DFT results

Crystal  Space group  Functional  Signed spin polarisation of the current (majority +, minority −) [%]  ω_p,min over all directions [eV]  Largest principal plasma frequency [eV]  Resistivity scaling figure of merit ρ_0 × λ [10⁻¹⁶ Ω m²]  Resistivity × electron MFP, best axis [10⁻¹⁶ Ω m²]  Resistivity scaling figure of merit ρ_0 × λ (worst axis) [10⁻¹⁶ Ω m²]
Zr₂Ga₃  Fdd2, orthorhombic  r²SCAN  0.00  2.58  4.09  19.7  13.7  27.6